DFT results

LAK with a full core hole on r²SCAN geometries run on InGaZnO₄ (amorphous, low density, 4.75 g/cm³), O atom (of a hydroxyl; neighbours Ga at 1.81 Å (which has 4 O), Zn at 1.96 Å (4 O); H at 1.034 Å; 1.03 Å from the defect) at interstitial H (charge +1; as a hydroxyl; nearest metals Ga at 2.2 Å, Zn at 2.3 Å, Zn at 2.4 Å, In at 3.1 Å and Ga at 3.1 Å), broadening = 1 eV, energy calibrated to expt. ZnO peak (remark: such values missed their lab check; a learned potential made the glass; includes a lasting rearrangement of the glass) finished: rising-edge energy at 0.25 Mb in the O K-edge absorption spectrum = 533.09 eV, O K-edge XAS intensity-weighted average energy (IWAE, 528–548 eV) = 539.56 eV, location of the 1st of 3 maxima in the O K-edge absorption cross-section = 536.3 eV, position of the 2nd of 3 oxygen K-edge absorption peaks = 537.6 eV, O K-edge absorption peak energy (3rd of 3 peaks) = 540.3 eV